First-principles data

At the GGA-PBEsol level, cubic platinum dibismuthide(001) surface (10.1 Å slab) shows a surface formation energy of 0.61 J/m^2.

According to LDA, NiPd(11-20) surface (R-3m) (6.6 Å slab) has a surface formation energy of 2.30 J/m^2.

According to GGA-PBEsol, Cd2AsCl(11-20) surface (R3m) (8.8 Å slab) has a surface formation energy of 0.15 J/m^2.

According to EAM (force field), PtNiCu2(010) surface (Cm) (5.3 Å slab) has a surface formation energy of 2.35 J/m^2.

According to GGA-PBEsol, CoPt(001) surface (P2/m) (6.5 Å slab) has a surface formation energy of 2.08 J/m^2.

At the PET-MAD-S 1.6 (machine-learned potential) level, the (11-20) surface of Sc3InN4 (R-3m) (8.0 Å film) shows a surface formation energy of 2.72 J/m^2.

According to GGA-PBE, TaNbGa6(110) surface (Cmme) (6.9 Å slab) has a surface formation energy of 1.27 J/m^2.

According to GGA-PBE, the (11-20) surface of In2NP (R3m) (7.6 Å film) (remark: doubtful: it includes the strain energy of another functional's geometry) has a surface formation energy of 0.44 J/m^2.